Computed values

formula & space group & system & theory & electron affinity Eea calculated with a semilocal XC functional [eV] & ionization energy (IE) calculated with a semilocal XC functional [eV] \\
\hline
scheelite-type strontium molybdate(VI) & I4₁/a & (001) slab & r2SCAN+rVV10 & 3.34 & 7.48 \\